DFT results

When a Ti atom (bonded to 5 N at 2.05 to 2.16 Å and 1 Cl at 2.43 Å; bonded to the added Cl; in the electrode's outer plane) at interstitial Cl (2.3 Å into the amorphous HfO2 from the electrode's outer plane) in a stack of a-HfO₂ between two TiN(001) contacts (5.2 extra O/nm²) is calculated with LAK ΔSCF on r2SCAN geometries (remark: atoms' shifts narrowly missed their lab check; one small model of the interface; the stack has a lower, rebuilt form; includes a wider rearrangement of the stack), the ΔBE (Ti 2p, same atom, with defect minus without) is -0.18 eV.